DFT results

Compound & Symmetry & System & Theory & Remark & Electron affinity [eV] \\
\hline
LiInSi2O6 & C2/c & (001) surface, 5.1 Å film & r²SCAN & - & 4.40 \\
Hf₃S₂SeTe₃ & P31m & freestanding sheet, 1-layer & TM & - & 4.64 \\
TiSe2 & - & (001) film, about 8 Å thick, with S for the outermost Se & r²SCAN & - & 5.64 \\
In3GaPSb3 & R3m & (11-20) surface, 6.6 Å film & GGA-PBEsol & - & 4.55 \\
ordered Sr₀.₅Ca₀.₅O₂ & C2/m & (010) slab, 7.1 Å thick & HISS & - & 0.68 \\
Ga2AlN3 & C2221 & (110) surface, 12.7 Å film & r²SCAN & - & 5.55 \\
CuAlSeTe & Cc & (010) surface, 16.3 Å film & r²SCAN & - & 4.11 \\
tetragonal barium molybdate(VI) & - & (001) slab, 12.6 Å thick & HSE & - & 2.37 \\
CoAsTe & P2₁3 & (001) slab, 11.8 Å thick & r²SCAN+rVV10 & - & 4.65 \\
ordered W₀.₅Mo₀.₅S₂ & Cm & freestanding sheet, 1-layer & MVS & - & 4.35 \\
orthorhombic yttrium nickelate perovskite & - & (100) slab, 5.5 Å thick & r²SCAN & - & 5.50 \\
MgV₂Cl₆ & C2/m & freestanding sheet, 1-layer & HSE12 & not the ground state & 1.95 \\
Sr₂AlGeP & P2₁/m & (010) slab, 16.9 Å thick & HISS & - & 2.80 \\
AsS₂ & C2 & freestanding sheet, 3-layer stack & optB88-vdW & - & 3.85 \\
ordered Sn₀.₅Ge₀.₂₅Si₀.₂₅ & P2₁/m & (001) slab, 7.0 Å film with H-terminated surfaces & GGA-PBEsol & - & 3.96 \\
InGa₄PSb₄ & R3m & (11-20) slab, 6.4 Å thick & r²SCAN+SOC & - & 4.56 \\
NaCl-type barium polonide & - & (110) slab, 5.0 Å thick & HSE & - & 2.07 \\
BeCd₂SeTe₂ & Imm2 & (010) slab, 4.3 Å thick & r²SCAN & - & 3.03 \\
RbNa₂NiO₂ & I4/mmm & (100) slab, 9.3 Å thick & r²SCAN & - & 1.53 \\
Sr₂TiO₃F₂ & P4/nmm & (100) slab, 9.4 Å thick & HSE & - & 2.01 \\
ordered SnS₁.₅Te₀.₅ & - & freestanding sheet & r²SCAN+D3(BJ) & - & 5.30 \\
MgCd₂SSe₂ & Immm & (001) slab, 11.7 Å thick & GGA-PBEsol & - & 5.25 \\
calcium molybdenum oxide & I4₁/amd & (110) slab, 5.2 Å thick & r²SCAN & - & 3.51 \\
cadmium metastannate & P2₁/m & (010) slab, 6.5 Å thick & HSE & - & 4.60 \\